Relaxed structures from a DFT study of these cases:
- a Ga dangling bond (backed by three N) with added SH near the interface of Al2SiO5 on GaN(0001)
- a Ga dangling bond (backed by three N) near the interface of Al2SiO5 on GaN(0001)

They can include metastable forms and reference structures, such as a clean host or a free molecule. Learned potentials proposed many of the starting structures, and made any amorphous part.

A periodic cell (Al30Ga75H4N75O76SSi15, charge +2), relaxed in r2SCAN:
276
Lattice="11.4785 0 0 -0.4415 11.47 0 0.5053 -0.5656 23.5528" pbc="T T T"
N 3.592 0.903 0.027
N 10.275 7.817 0.044
N 0.992 10.109 0.038
N 0.478 1.64 0.069
N 2.708 3.941 0.084
N 8.079 5.53 0.082
N 7.237 8.588 0.061
N 9.383 10.849 0.084
Ga 8.458 0.687 0.532
Ga 5.387 1.476 0.495
Ga 3.638 7.512 0.546
Ga 7.574 3.722 0.578
Ga 4.514 4.491 0.583
Ga 1.411 5.265 0.613
Ga 9.887 5.975 0.595
Ga 6.705 6.804 0.638
Ga 0.576 8.305 0.645
Ga 5.843 9.814 0.574
Ga 2.815 10.535 0.59
Ga 2.253 2.174 0.691
Ga 10.707 2.987 0.664
Ga 8.946 9.056 0.726
Ga -0.327 11.357 0.723
N 8.471 0.677 2.501
N 5.397 1.442 2.476
N 7.597 3.738 2.534
N 3.616 7.553 2.537
N 5.845 9.876 2.535
N 2.297 2.188 2.616
N 10.698 2.977 2.604
N 4.512 4.492 2.554
N 1.428 5.288 2.572
N 9.831 6.031 2.563
N 6.724 6.805 2.591
N 0.561 8.323 2.582
N 8.951 9.092 2.642
N 2.757 10.611 2.554
N -0.342 11.372 2.64
Ga 6.711 0.185 3.169
Ga 3.645 0.92 3.19
Ga 0.534 1.697 3.248
Ga 8.916 2.466 3.171
Ga 5.831 3.224 3.165
Ga 2.749 3.995 3.189
Ga 11.148 4.767 3.214
Ga 8.053 5.526 3.181
Ga 4.946 6.283 3.17
Ga 1.881 7.055 3.226
Ga 10.278 7.807 3.226
Ga 7.158 8.591 3.2
Ga 4.076 9.334 3.173
Ga 1.004 10.104 3.23
Ga 9.355 10.891 3.226
N 6.716 0.198 5.132
N 8.928 2.483 5.129
N 5.83 3.24 5.127
N 8.05 5.54 5.145
N 4.944 6.302 5.136
N 4.069 9.36 5.144
N 3.628 0.941 5.154
N 0.541 1.712 5.197
N 2.739 4.004 5.157
N 11.148 4.778 5.166
N 1.866 7.075 5.182
N 10.27 7.842 5.182
N 7.157 8.608 5.158
N 0.987 10.126 5.185
N 9.365 10.907 5.174
Ga 7.597 3.751 5.75
Ga 11.58 -0.072 5.81
Ga 8.48 0.714 5.772
Ga 5.386 1.466 5.771
Ga 2.313 2.223 5.803
Ga 10.691 2.997 5.778
Ga 4.508 4.521 5.759
Ga 1.433 5.289 5.797
Ga 9.82 6.052 5.771
Ga 6.707 6.814 5.752
Ga 3.638 7.579 5.787
Ga 0.554 8.352 5.829
Ga 8.926 9.116 5.777
Ga 5.827 9.883 5.767
Ga 2.752 10.632 5.805
N 8.488 0.74 7.726
N 5.37 1.483 7.728
N 10.699 3.02 7.737
N 7.593 3.763 7.71
N 4.499 4.534 7.722
N 9.829 6.072 7.725
N 6.7 6.828 7.718
N 8.924 9.139 7.745
N 5.82 9.903 7.73
N 11.575 -0.054 7.778
N 2.307 2.232 7.786
N 1.436 5.314 7.762
N 3.637 7.588 7.751
N 0.557 8.38 7.808
N 2.738 10.638 7.78
Ga 6.718 0.229 8.317
Ga 5.819 3.269 8.336
Ga 8.049 5.558 8.281
Ga 7.144 8.619 8.316
Ga 3.63 0.94 8.403
Ga 0.52 1.738 8.381
Ga 8.938 2.523 8.355
Ga 2.749 4.032 8.381
Ga 11.151 4.799 8.359
Ga 4.941 6.299 8.37
Ga 1.887 7.093 8.404
Ga 10.249 7.858 8.35
Ga 4.066 9.362 8.391
Ga 9.354 10.935 8.363
Ga 0.98 10.175 8.458
N 8.066 5.576 10.214
N 6.72 0.264 10.254
N 8.955 2.571 10.329
N 5.811 3.283 10.294
N 11.167 4.83 10.328
N 10.239 7.877 10.32
N 7.132 8.622 10.283
N 9.314 10.974 10.339
N 3.623 0.921 10.4
N 0.496 1.758 10.352
N 2.735 4.044 10.364
N 4.938 6.275 10.358
N 1.899 7.118 10.395
N 4.074 9.338 10.357
N 0.956 10.22 10.483
Ga 7.583 3.834 10.837
Ga 6.737 6.813 10.815
Ga 8.883 9.161 10.848
Ga 8.441 0.803 10.915
Ga 5.394 1.486 10.896
Ga 2.28 2.238 10.87
Ga 9.8 6.084 10.864
Ga 0.527 8.391 10.927
Ga 5.837 9.941 10.863
Ga 11.481 0.011 11.046
Ga 10.707 3.075 10.991
Ga 4.498 4.499 11.022
Ga 1.432 5.337 10.968
Ga 3.675 7.571 11.03
Ga 2.79 10.591 11.117
O 6.826 6.506 12.632
O 5.921 10.335 12.609
O 2.223 2.131 12.735
O 7.449 3.88 12.701
O 9.716 5.713 12.702
O 0.472 8.207 12.738
O 8.33 1.208 12.787
O 5.429 1.776 12.769
O 11.067 0.546 12.887
O 11.137 3.285 12.91
O 4.142 4.118 12.916
O 1.255 5.533 12.907
O 3.143 10.105 12.885
O 3.862 7.067 12.986
S 9.216 9.169 13.093
Al 7.045 2.289 13.385
Al 0.632 1.89 13.533
Al 11.118 4.969 13.505
Al 8.077 5.382 13.546
Al 3.839 2.109 13.569
Al 5.555 7.007 13.76
O 8.165 10.286 13.836
Al 9.52 0.436 13.866
Al 2.437 6.449 13.871
H 8.01 7.588 13.929
Si 6.431 9.992 14.058
Si 0.591 8.675 14.234
Si 2.767 10.633 14.357
O 3.416 0.722 14.499
Si 4.371 4.543 14.482
O 6.05 8.495 14.461
O 1.166 10.157 14.468
O 8.203 6.925 14.614
O 5.612 5.507 14.703
O 8.877 4.45 14.842
O 1.654 7.59 14.97
O 7.068 2.367 15.058
O 4.127 3.061 15.131
O 0.807 1.726 15.204
O 3.087 5.356 15.157
O 10.845 8.106 15.165
O 6.092 11.038 15.197
O 11.207 5.454 15.301
O 9.707 0.834 15.5
Al 9.206 7.811 15.749
O 3.49 10.17 15.816
Si 9.788 4.876 16.045
Al 0.425 6.954 16.27
O 8.594 9.282 16.333
Al 1.02 0.753 16.56
Si 6.661 2.38 16.569
Al 5.172 11.049 16.659
O 5.29 1.454 16.824
Al 3.607 2.359 16.819
O 9.349 6.305 16.832
O 0.704 10.5 16.926
O 1.858 3.481 17.018
O 10.22 3.623 16.958
Al 2.874 5.018 17.047
Al 9.458 1.241 17.118
O 6.63 3.842 17.204
O 2.669 0.906 17.253
O 1.564 6.187 17.366
Al 2.642 10.58 17.384
O 7.728 1.511 17.507
O 11.263 7.994 17.6
Al 0.302 3.245 17.736
O 3.922 6.569 17.732
O 4.082 3.843 17.759
O 6.706 6.747 17.849
Si 8.136 9.679 17.814
O 6.53 10.078 17.776
O 11.297 1.374 17.864
Si 0.395 9.37 18.083
O 9.381 -0.321 18.227
O 4.207 10.757 18.189
O 2.047 9.047 18.255
Al 8.377 6.67 18.409
Al 2.445 7.314 18.494
Al 5.625 4.061 18.612
Si 5.309 6.866 18.612
O 8.5 8.423 18.764
O 8.923 5.214 19.242
Al 5.426 10.046 19.241
Al 10.748 0.146 19.298
O 9.214 2.445 19.263
O 11.422 3.988 19.285
O 4.924 8.285 19.316
O 11.208 10.171 19.272
Al 7.563 1.687 19.394
O 6.246 2.795 19.641
Si 9.81 3.955 19.64
O 5.368 5.531 19.6
O 7.083 0.049 19.966
O 2.06 6.903 20.07
O 10.681 0.873 20.946
O 5.341 10.004 21.096
O 1.746 -0.415 21.295
O 7.723 1.962 21.314
O 1.456 2.515 21.292
O 10.081 3.697 21.276
O 2.333 4.694 21.306
O 9.366 7.288 21.265
O 6.369 7.463 21.332
O 8.036 9.824 21.328
O 4.644 2.62 21.405
O 11.687 5.954 21.434
O 0.239 8.593 21.441
O 2.923 8.998 21.361
Si 6.278 2.922 21.522
Al 0.461 4.179 21.491
O 6.748 4.462 21.504
Al 5.689 5.84 21.548
Si 2.452 6.315 21.513
O 4.072 6.65 21.513
Al 4.605 8.412 21.541
Si 6.754 10.772 21.488
Al 9.456 2.066 21.664
Al 7.928 8.118 21.733
Al 0.86 0.956 21.773
Al 3.07 3.178 21.791
Si 10.856 7.267 21.833
Si 1.515 9.549 21.817
H 4.045 0.337 22.559
H 8.529 4.965 22.615
H 9.892 10.212 22.618
N 7.185 -0.363 23.256
N 6.335 2.668 23.411
N 2.312 6.494 23.363
N 9.467 1.898 23.509
N 11.693 4.132 23.48
N 5.484 5.693 23.539
N 4.63 8.714 23.498

A periodic cell (Al30Ga75H4N75O76SSi15, charge +2), relaxed in r2SCAN:
276
Lattice="11.4785 0 0 -0.4415 11.47 0 0.5053 -0.5656 23.5528" pbc="T T T"
N 3.588 0.886 0.017
N 10.275 7.815 0.049
N 0.978 10.101 0.033
N 0.484 1.63 0.06
N 2.719 3.926 0.063
N 8.087 5.519 0.074
N 7.229 8.585 0.051
N 9.372 10.841 0.078
Ga 8.443 0.673 0.522
Ga 5.383 1.467 0.486
Ga 4.537 4.464 0.54
Ga 3.642 7.484 0.543
Ga 7.574 3.71 0.565
Ga 1.428 5.256 0.612
Ga 9.887 5.974 0.6
Ga 6.709 6.797 0.624
Ga 0.575 8.295 0.649
Ga 5.833 9.801 0.573
Ga 2.805 10.516 0.585
Ga 2.256 2.163 0.677
Ga 10.717 2.971 0.676
Ga 8.936 9.047 0.722
Ga -0.338 11.348 0.717
N 8.463 0.657 2.498
N 5.39 1.426 2.471
N 7.595 3.722 2.527
N 4.516 4.469 2.526
N 3.611 7.527 2.535
N 5.838 9.855 2.537
N 2.29 2.168 2.605
N 10.696 2.957 2.614
N 1.426 5.269 2.573
N 9.829 6.016 2.568
N 6.726 6.788 2.584
N 0.554 8.304 2.588
N 8.944 9.073 2.644
N 2.745 10.589 2.552
N -0.354 11.352 2.638
Ga 6.702 0.164 3.162
Ga 3.637 0.899 3.179
Ga 0.532 1.672 3.246
Ga 8.908 2.445 3.167
Ga 5.829 3.206 3.156
Ga 2.754 3.973 3.171
Ga 11.143 4.751 3.217
Ga 8.052 5.508 3.181
Ga 4.947 6.257 3.153
Ga 1.876 7.037 3.229
Ga 10.269 7.791 3.236
Ga 7.152 8.573 3.204
Ga 4.068 9.312 3.167
Ga 0.992 10.085 3.234
Ga 9.345 10.87 3.231
N 6.703 0.171 5.127
N 3.614 0.913 5.145
N 8.915 2.453 5.13
N 5.825 3.22 5.121
N 2.737 3.974 5.139
N 4.942 6.276 5.12
N 4.056 9.334 5.139
N 0.53 1.673 5.196
N 11.134 4.754 5.175
N 8.053 5.519 5.152
N 1.856 7.053 5.189
N 10.257 7.818 5.2
N 7.15 8.585 5.169
N 0.967 10.096 5.195
N 9.35 10.874 5.187
Ga 5.373 1.443 5.75
Ga 7.591 3.731 5.748
Ga 4.499 4.502 5.75
Ga 6.7 6.787 5.749
Ga 11.56 -0.106 5.83
Ga 8.463 0.682 5.773
Ga 2.299 2.197 5.792
Ga 10.683 2.962 5.767
Ga 1.431 5.255 5.779
Ga 9.816 6.033 5.8
Ga 3.639 7.549 5.781
Ga 0.539 8.323 5.848
Ga 8.915 9.086 5.806
Ga 5.811 9.858 5.768
Ga 2.736 10.603 5.796
N 8.459 0.701 7.733
N 5.349 1.459 7.703
N 10.691 2.969 7.724
N 7.588 3.745 7.718
N 4.488 4.52 7.711
N 1.436 5.264 7.733
N 6.699 6.796 7.708
N 3.645 7.548 7.742
N 5.793 9.875 7.736
N 11.537 -0.107 7.812
N 2.281 2.2 7.773
N 9.833 6.057 7.783
N 0.536 8.34 7.843
N 8.904 9.1 7.796
N 2.712 10.605 7.771
Ga 6.681 0.205 8.312
Ga 8.931 2.485 8.329
Ga 5.795 3.245 8.303
Ga 11.166 4.74 8.335
Ga 8.037 5.545 8.3
Ga 7.112 8.578 8.333
Ga 3.608 0.914 8.371
Ga 0.505 1.685 8.393
Ga 2.748 3.994 8.373
Ga 4.958 6.274 8.397
Ga 1.893 7.035 8.376
Ga 10.232 7.855 8.429
Ga 4.032 9.324 8.384
Ga 9.306 10.894 8.414
Ga 0.967 10.137 8.478
N 6.648 0.254 10.262
N 3.598 0.908 10.345
N 8.95 2.56 10.303
N 5.778 3.265 10.253
N 11.226 4.69 10.291
N 8.067 5.562 10.255
N 1.974 7.004 10.314
N 6.969 8.583 10.26
N 0.484 1.648 10.372
N 2.753 3.987 10.356
N 5.013 6.242 10.382
N 3.967 9.298 10.363
N 9.204 11.001 10.392
N 10.441 7.687 10.486
N 0.955 10.169 10.52
Ga 7.546 3.784 10.736
Ga 9.859 5.89 10.824
Ga 5.662 9.939 10.835
Ga 8.37 0.857 10.926
Ga 5.334 1.499 10.876
Ga 2.266 2.194 10.864
Ga 10.721 2.978 10.989
Ga 4.498 4.504 11.027
Ga 1.463 5.276 10.959
Ga 6.764 6.8 10.963
Ga 0.756 8.31 10.964
Ga 11.425 -0.104 11.085
Ga 3.7 7.49 11.087
Ga 2.78 10.627 11.128
Ga 8.275 9.541 11.21
S 9.846 8.361 12.069
O 6.689 10.137 12.386
O 7.47 3.715 12.601
O 5.418 1.766 12.746
O 2.275 2.103 12.731
O 9.81 5.46 12.661
O 8.332 1.096 12.831
O 7.154 6.509 12.813
O 1.188 8.168 12.784
O 3.589 10.526 12.834
O 11.092 0.412 12.933
O 11.163 3.161 12.917
O 4.237 4.175 12.915
O 1.25 5.485 12.883
O 3.723 7.049 12.859
Al 8.193 5.135 13.304
Al 7.029 2.179 13.392
Al 0.682 1.781 13.516
Al 11.226 4.84 13.506
Al 3.888 2.305 13.589
Al 2.294 6.7 13.75
Al 9.551 0.375 13.94
Si 6.644 10.07 14.026
O 8.347 10.16 14.134
Si 0.76 8.894 14.176
O 1.483 10.321 14.261
Si 3.04 10.866 14.319
Si 4.369 4.799 14.449
Al 6.496 7.089 14.373
O 5.942 8.692 14.403
O 3.547 0.953 14.639
O 10.725 8.896 14.628
O 5.669 5.635 14.825
O 8.64 4.702 14.904
O 6.512 -0.285 15.011
O 7.077 2.492 15.03
O 4.155 3.293 15.134
O 3.048 5.558 15.09
O 8.14 7.512 15.141
O 1.44 7.662 15.09
O 0.854 1.729 15.182
Al 9.138 9.015 15.247
O 11.124 5.479 15.263
O 9.715 1.027 15.489
O 3.634 10.285 15.778
H 8.453 6.917 15.867
Si 9.701 4.926 16.037
Al 0.387 6.854 16.317
Si 6.655 2.436 16.539
Al 5.679 -0.383 16.599
Al 1.051 0.799 16.561
Al 3.628 2.384 16.721
O 10.192 3.527 16.747
O 9.029 9.826 16.715
O 0.787 10.529 16.733
O 5.31 1.488 16.772
O 1.848 3.544 16.894
Al 9.514 1.769 17.016
Al 2.895 5.054 16.991
O 9.366 6.176 16.979
O 6.621 3.878 17.209
O 2.681 0.955 17.277
O 11.176 8.101 17.306
Al 2.678 10.622 17.323
O 7.757 1.545 17.409
O 1.543 6.175 17.413
Al 0.325 3.307 17.654
O 3.916 6.57 17.707
O 11.311 1.439 17.826
O 4.053 3.831 17.773
O 6.7 6.778 17.786
O 6.553 10.136 17.756
Si 0.367 9.423 17.874
O 2.002 9.049 18.149
Si 8.182 9.868 18.06
O 4.22 10.776 18.145
Al 8.369 6.718 18.41
Al 2.456 7.339 18.484
Al 5.612 4.018 18.623
Si 5.315 6.865 18.574
O 9.137 -0.148 18.758
O 8.417 8.461 18.832
O 9.234 2.554 19.076
O 11.356 4.129 19.108
O 11.187 10.252 19.052
Al 5.389 10.064 19.231
Al 10.749 0.238 19.28
Al 7.671 1.573 19.319
O 4.907 8.284 19.273
O 8.856 5.285 19.357
O 6.341 2.75 19.607
Si 9.795 4.029 19.607
O 5.395 5.529 19.569
O 6.871 0.081 20.006
O 2.053 6.912 20.056
O 10.741 0.918 20.944
O 5.291 9.953 21.113
O 7.829 1.937 21.246
O 10.152 3.667 21.212
O 1.751 -0.433 21.268
O 1.479 2.528 21.282
O 4.675 2.704 21.335
O 2.312 4.709 21.315
O 9.355 7.317 21.283
O 6.357 7.453 21.325
O 7.976 9.85 21.315
Si 6.338 2.905 21.422
O 11.668 5.958 21.438
O 0.207 8.61 21.42
O 2.9 8.936 21.385
O 6.794 4.451 21.477
Al 5.709 5.814 21.513
Si 2.453 6.331 21.5
O 4.078 6.617 21.497
Si 6.677 10.771 21.487
Al 0.475 4.193 21.552
Al 4.6 8.374 21.554
Al 9.518 2.061 21.69
Al 7.905 8.139 21.709
Al 0.901 0.961 21.759
Al 3.094 3.199 21.761
Si 10.844 7.276 21.835
Si 1.501 9.534 21.81
H 4.043 0.31 22.549
H 8.53 4.961 22.606
H 9.884 10.203 22.611
N 7.16 -0.376 23.262
N 6.359 2.636 23.358
N 2.313 6.489 23.362
N 9.48 1.89 23.524
N 11.696 4.124 23.5
N 5.494 5.674 23.52
N 4.621 8.689 23.51

A periodic cell (Al30Ga75H4N75O76SSi15, charge +3, net moment 1 μB), relaxed in r2SCAN:
276
Lattice="11.4785 0 0 -0.4415 11.47 0 0.5053 -0.5656 23.5528" pbc="T T T"
N 3.581 0.901 0.043
N 10.283 7.817 0.047
N 7.242 8.588 0.033
N 0.459 1.645 0.073
N 2.69 3.933 0.084
N 8.061 5.53 0.076
N 0.995 10.111 0.055
N 9.381 10.853 0.076
N 4.947 6.255 0.329
Ga 8.462 0.706 0.513
Ga 5.378 1.454 0.511
Ga 10.682 2.997 0.647
Ga 7.555 3.714 0.577
Ga 1.405 5.265 0.626
Ga 9.881 5.973 0.603
Ga 3.568 7.559 0.6
Ga 5.863 9.821 0.588
Ga 2.804 10.553 0.627
Ga 2.231 2.165 0.704
Ga 4.464 4.42 0.661
Ga 6.756 6.83 0.661
Ga 0.574 8.308 0.666
Ga 8.949 9.065 0.722
Ga -0.336 11.361 0.73
N 8.46 0.677 2.485
N 5.386 1.431 2.485
N 7.579 3.732 2.529
N 5.841 9.87 2.538
N 2.28 2.182 2.624
N 10.678 2.975 2.591
N 4.489 4.474 2.604
N 1.415 5.284 2.579
N 9.814 6.028 2.561
N 6.718 6.804 2.605
N 3.596 7.558 2.57
N 0.548 8.32 2.594
N 8.938 9.089 2.634
N 2.747 10.609 2.574
N -0.356 11.367 2.643
Ga 6.706 0.181 3.177
Ga 3.632 0.92 3.208
Ga 0.514 1.694 3.249
Ga 8.902 2.46 3.172
Ga 5.824 3.207 3.188
Ga 2.719 3.983 3.222
Ga 11.13 4.76 3.216
Ga 8.043 5.511 3.192
Ga 4.932 6.278 3.191
Ga 1.858 7.046 3.25
Ga 10.26 7.804 3.232
Ga 7.152 8.592 3.219
Ga 4.071 9.34 3.197
Ga 0.99 10.102 3.244
Ga 9.339 10.889 3.224
N 6.7 0.185 5.134
N 8.907 2.468 5.127
N 5.814 3.227 5.139
N 8.031 5.524 5.144
N 4.924 6.29 5.143
N 3.614 0.935 5.164
N 0.523 1.702 5.194
N 2.718 3.991 5.172
N 11.126 4.766 5.162
N 1.846 7.063 5.192
N 10.247 7.831 5.183
N 7.137 8.596 5.164
N 4.053 9.349 5.153
N 0.971 10.118 5.191
N 9.344 10.894 5.17
Ga 11.557 -0.081 5.807
Ga 8.461 0.699 5.779
Ga 5.373 1.454 5.785
Ga 2.294 2.211 5.815
Ga 10.67 2.982 5.776
Ga 7.58 3.737 5.761
Ga 4.488 4.508 5.775
Ga 1.41 5.274 5.804
Ga 9.798 6.037 5.772
Ga 6.688 6.798 5.757
Ga 3.62 7.568 5.8
Ga 0.534 8.342 5.827
Ga 8.904 9.105 5.783
Ga 5.808 9.873 5.78
Ga 2.739 10.623 5.811
N 8.465 0.712 7.735
N 5.359 1.467 7.738
N 10.675 2.995 7.729
N 7.572 3.744 7.716
N 4.475 4.517 7.732
N 9.801 6.05 7.722
N 6.672 6.802 7.707
N 8.891 9.117 7.75
N 5.79 9.883 7.734
N 11.548 -0.071 7.775
N 2.289 2.218 7.791
N 1.411 5.292 7.756
N 3.611 7.57 7.755
N 0.531 8.368 7.799
N 2.726 10.628 7.777
Ga 6.692 0.201 8.333
Ga 11.127 4.773 8.347
Ga 8.017 5.541 8.289
Ga 10.225 7.837 8.325
Ga 7.1 8.585 8.314
Ga 3.618 0.93 8.405
Ga 0.503 1.721 8.373
Ga 8.916 2.499 8.351
Ga 5.797 3.256 8.351
Ga 2.725 4.022 8.396
Ga 4.918 6.285 8.387
Ga 1.858 7.067 8.393
Ga 4.039 9.339 8.409
Ga 0.968 10.167 8.428
Ga 9.332 10.909 8.363
N 8.032 5.558 10.219
N 6.694 0.222 10.273
N 0.487 1.726 10.341
N 8.932 2.528 10.32
N 5.787 3.273 10.31
N 11.133 4.788 10.3
N 10.219 7.86 10.306
N 7.077 8.576 10.268
N 3.617 0.92 10.395
N 2.7 4.041 10.379
N 4.907 6.267 10.351
N 1.835 7.09 10.368
N 4.035 9.311 10.367
N 9.299 10.922 10.363
N 0.954 10.204 10.453
Ga 7.567 3.806 10.83
Ga 9.784 6.051 10.812
Ga 0.523 8.379 10.813
Ga 8.826 9.112 10.783
Ga 8.42 0.763 10.904
Ga 5.389 1.475 10.906
Ga 2.269 2.229 10.867
Ga 6.683 6.777 10.883
Ga 5.796 9.894 10.883
Ga 11.484 -0.018 11.011
Ga 10.689 3.037 10.967
Ga 4.469 4.515 11.031
Ga 1.374 5.319 10.996
Ga 3.619 7.536 11.08
Ga 2.784 10.595 11.1
O 5.927 10.241 12.639
O 2.244 2.078 12.733
O 7.55 3.807 12.707
O 9.754 5.803 12.663
O 6.854 6.379 12.663
O 8.347 1.122 12.783
O 5.468 1.75 12.792
O 3.538 7.044 12.844
O 0.21 8.525 12.766
H 10.677 8.708 12.798
O 11.114 0.418 12.884
O 11.132 3.195 12.862
O 4.161 4.098 12.909
O 1.078 5.53 12.901
O 3.118 10.221 12.892
S 8.837 8.821 13.065
Al 7.095 2.234 13.396
Al 0.645 1.827 13.512
Al 8.203 5.317 13.475
Al 3.867 2.131 13.555
Al 10.991 4.852 13.571
Al 9.561 0.353 13.818
Al 2.326 6.384 13.836
O 8.217 10.197 13.811
Si 6.453 9.996 14.096
Al 6.33 6.923 14.267
Si 0.605 8.736 14.357
Si 2.821 10.693 14.39
Si 4.334 4.588 14.46
O 3.461 0.784 14.58
O 9.316 4.378 14.636
O 1.231 10.18 14.569
O 6.076 8.556 14.659
O 8.002 6.591 14.781
O 5.546 5.497 14.86
O 1.603 7.584 14.943
O 7.264 2.404 15.066
O 4.18 3.081 15.105
O 2.977 5.288 15.107
O 10.782 8.143 15.143
O 6.604 -0.35 15.175
O 0.794 1.698 15.188
O 11.341 5.466 15.361
O 9.721 0.715 15.455
Al 9.075 7.728 15.532
O 3.57 10.217 15.836
Si 9.92 4.876 16.034
Al 0.372 6.971 16.32
O 8.55 9.156 16.304
Al 1.096 0.871 16.618
Si 6.8 2.393 16.557
Al 5.234 11.044 16.64
Al 3.779 2.309 16.725
O 5.428 1.465 16.799
O 9.462 6.309 16.792
O 10.165 3.666 17.047
Al 2.763 4.97 16.972
O 0.776 10.606 16.999
Al 9.492 1.077 17.066
O 1.716 3.508 17.064
O 6.69 3.857 17.171
O 2.759 0.976 17.27
O 1.562 6.229 17.382
Al 2.699 10.636 17.404
O 3.937 6.604 17.537
O 7.848 1.567 17.564
O 6.765 6.809 17.578
O 11.304 8.086 17.601
O 4.053 3.836 17.662
Al 11.697 3.276 17.843
Si 8.155 9.613 17.779
O 6.575 10.112 17.755
O 11.252 1.392 17.897
Si 0.465 9.43 18.111
O 9.44 -0.411 18.184
O 4.268 10.82 18.194
Al 8.397 6.684 18.28
Si 5.351 6.942 18.3
O 2.115 9.086 18.257
Al 2.521 7.34 18.433
Al 5.595 4.048 18.493
O 8.479 8.392 18.785
O 4.993 8.286 19.121
Al 5.461 10.033 19.208
Al 10.747 0.12 19.32
O 8.84 5.278 19.254
O 5.438 5.613 19.341
O 11.272 10.195 19.322
Al 7.525 1.769 19.449
O 11.374 4.066 19.379
O 9.175 2.523 19.492
O 6.191 2.883 19.638
Si 9.755 4.062 19.722
O 7.137 0.097 20.005
O 2.232 6.894 20.022
O 10.66 0.888 20.945
O 5.383 9.957 21.05
Al 5.653 5.942 21.071
O 1.777 -0.387 21.328
O 1.416 2.525 21.294
O 2.378 4.675 21.294
O 9.423 7.249 21.275
O 6.395 7.485 21.285
O 8.067 9.815 21.322
O 7.625 2.078 21.364
O 4.582 2.439 21.417
O 10.043 3.842 21.359
O 0.262 8.623 21.443
O 2.939 8.995 21.383
Al 0.469 4.199 21.482
O 0.385 6.031 21.453
Si 2.426 6.302 21.506
Si 6.778 10.755 21.482
Al 9.41 2.147 21.588
Si 6.153 2.914 21.593
O 6.374 4.524 21.645
O 4.117 6.621 21.592
Al 4.599 8.435 21.644
Al 7.975 8.105 21.7
Al 0.833 0.961 21.779
Al 3.052 3.137 21.793
Si 10.91 7.29 21.849
Si 1.535 9.573 21.839
H 4.033 0.346 22.576
H 8.556 4.986 22.609
H 9.894 10.219 22.61
N 7.182 -0.37 23.243
N 2.318 6.501 23.376
N 9.446 1.917 23.458
N 6.287 2.667 23.454
N 11.693 4.15 23.474
N 4.635 8.727 23.538
